Compound & Space group & System & Method & Result \\
\hline
zinc indium gallium oxide ZnInGaO$_4$ & No. 160 & Ca$_{Ga}$ defect, ordered approximant, net defect charge -1 e & r²SCAN & nearest-neighbor Ca–O distance (3 O atoms) 2.17 Å; Ca–O bond-stretching force constant (3 nearest O neighbours) 7.3 eV/Å²; interatomic distance r(Ca–O) to the 4th closest O atom 2.20 Å; Ca–O stretching force constant for the 4th nearest O atom 5.9 eV/Å²; interatomic distance r(Ca–O) to the 5th closest O atom 2.25 Å; Ca–O stretching force constant for the 5th nearest O atom 4.6 eV/Å² \\
beta-Ga2O3 & C2/m & Ca on Ga's site, octahedral Ga site, charge -1 & GGA-PBEsol & d(Ca–O) for the 5th–6th nearest O atoms 2.30 Å; radial spring constant between calcium and the 5th to 6th closest oxygen atoms 3.3 eV/Å² \\